crystal & case & theory & remark & detachment energy of oxygen as a free atom, with the charge state staying at +1 [eV] & detachment energy of oxygen as a free atom, with the charge state staying at 0 [eV] & detachment energy of oxygen as a free atom, with the charge state staying at -1 [eV] & energy released on binding a free O atom when EF lies at the top of the InP valence band [eV] & binding energy relative to an isolated O atom with the Fermi level at midgap of InP (positive = bound) [eV] & oxygen binding energy referenced to the isolated atom in the n-type limit (Fermi energy at the CBM of InP, positive if favorable) [eV] \\
\hline
V_P + O near the Al2O3/InP(001) interface with In termination & distance into InP from interface 1: 2.0 Å (upper cation-terminated (001) face of InP, Al2O3 overlayer) & HISS & one site in one model; includes a wider rearrangement of the stack; not checked against measurements & 5.33 & 5.23 & 5.71 & 5.05 & 5.33 & 5.71 \\